Simulation summary

## orthorhombic Zr<sub>2</sub>NbMoS<sub>8</sub> [Imm2, #44], neutral S monovacancy (VS) (site 4 of 4), 24-atom supercell, elemental reference states
HSE06 results
remark: doubtful: it includes the strain energy of another functional's geometry
formation energy: 2.68 eV

## Nb<sub>2</sub>CSSe, 2D sheet
r2SCAN+rVV10+SOC results
remark: doubtful
work function: 5.17 eV